Computed values

[the Boltzmann equation for a metal (r2SCAN, scaled by Ziman's formula, with PBEsol's spin-orbit correction)] Ca2YAu3 intermetallic (space group Cmcm, No. 63), spin-orbit: if heavy: electrical resistivity due to phonon scattering at 77 K in the Ziman approximation, using r2SCAN with any correction for spin-orbit interaction = 4.87 μΩ cm
[strained cells' levels (r2SCAN, without spin-orbit coupling)] MgHgTe2 (space group R3m): deformation potential constant E_1 for electrons = 4.1 eV
[DFT-r2SCAN] nickel iron sulfide Ni4FeS4 (space group P4mm, No. 99): formation enthalpy = -0.32 eV per atom
[DFT-r2SCAN] Th4ZnGa3 intermetallic (space group Amm2, No. 38): average volume per atom = 25.7 Å^3/atom
[PBE0] MgO (space group Pm-3m): ε(0) = 91.4 [experiment: MgO (NaCl type, Fm-3m): static permittivity = 10 (at 1 MHz)]
[DFT-r2SCAN] La2Al4O9 (space group Pbam): mass per unit volume = 4.84 g/cm^3, energy relative to the most stable decomposition products = 115 meV/atom, E_coh = 6.59 eV per atom
[DFT-r2SCAN] La3Rh7Pd2 intermetallic (space group R-3m, No. 166), (10-11) slab: WF = 2.84 eV
[AMSET without the carriers' screening of phonons (r2SCAN's bands fitted to HSE06's, with spin-orbit coupling)] stannite CuZn2GaSe4 (space group I-42m): AMSET electron drift mobility at T = 600 K = 232 cm²/(V s), peak n-type thermoelectric power factor S²σ at 600 K from AMSET = 5.6 μW/(cm K²), Seebeck coefficient calculated with AMSET at 600 K and an electron concentration of 10¹⁹ cm⁻³ = -149 μV K⁻¹, peak dimensionless figure of merit for electron carriers at 600 K with an assumed phonon thermal conductivity κ_ph = 0.27, AMSET electron mobility along the second-best axis at 600 K = 224 cm²/(V s), 1/τ_POP (electrons, pure crystal, 600 K) = 50.2 per ps
[r2SCAN, with independent particles] iridium aluminum boride Ir6Al2B (space group Fm-3m, No. 225): optical constant k of the film at 365 nm = 2.95, real part of the film's complex refractive index at 365 nm = 2.40
[r2SCAN+rVV10] 2H-SnS2(0001) surface (space group P-3m1, No. 164): ionization potential (IP) = 7.08 eV [experiment: SnS2 (P-3m1): ionisation energy = 6.44 eV (single crystal, 300 K, slight surface contamination, possible band bending, XPS)]
[DFT-r2SCAN] zinc indium oxide ZnIn5O8 (space group F-43m, No. 216): r2SCAN electron-phonon resistivity at 300 K in the lowest-resistivity direction, including any SOC correction = 25.77 μΩ cm
[DFT-r2SCAN] barium lutetium indium oxide Ba3Lu2In2O9 (space group R32, No. 155) (remark: without LO-TO splitting): ω_max(Γ) = 692 cm^-1
[DFT-HSE06] NaGeTaO5 (space group C2/c): calculated band gap E_g = 5.14 eV
[DD-RSH-CAM with spin-orbit coupling] Ba3 N8 O6 P6 (space group P-3, No. 147): calculated DD-RSH-CAM minimum direct gap minus fundamental gap = 0.00 eV
[DFT-r2SCAN] silver zinc indium sulfide AgZn2InS4 (space group I-4, No. 82): mass per unit volume = 4.57 g/cm^3, energy relative to the most stable decomposition products = 13 meV/atom, E_coh = 3.27 eV per atom
[DFT-r2SCAN] Zr2InC MAX phase(0001) surface: surface energy σ = 1.74 J/m^2
[DFT-r2SCAN] strontium praseodymium cobalt phosphide SrPrCo4P4 (space group P4/mmm, No. 123): shear modulus G = 58 GPa, modulus of elasticity = 146 GPa
[DFT-r2SCAN] galena (PbS) (space group Fm-3m, No. 225), (100) slab: ionization potential (IP) = 4.41 eV [experiment: PbS (Fm-3m): ionisation energy = 5 eV (photoemission threshold)]
[r2SCAN+rVV10] potassium palladium arsenide KPd2As2 (space group I4/mmm, No. 139): shear modulus G = 26 GPa, modulus of elasticity = 70 GPa
[HSE06 with spin-orbit coupling where it matters, averaged at 300 K] lanthanum bismuth oxide LaBi5O9 (space group Cm, No. 8): direction-averaged hole mass from HSE06 = 2.70 m₀
[G0W0@r2SCAN] bismuth indium sulfide Bi3InS6 (space group R3m, No. 160), start: r²SCAN: minimum direct gap from r²SCAN-based G₀W₀ = 1.53 eV, E_g,dir − E_g (G0W0 on r2SCAN) = 0.00 eV
[DFT-r2SCAN] Ti6TaRh5 intermetallic (space group Immm, No. 71), (100) slab: WF = 4.34 eV
[DFT-r2SCAN] Ag3Al4 (space group R-3m): magnetic moment = 0.00 μB/atom
[DFT-r2SCAN] Cr1 Ge1 O4 (space group I41md, No. 109): shear modulus G = 138 GPa, modulus of elasticity = 352 GPa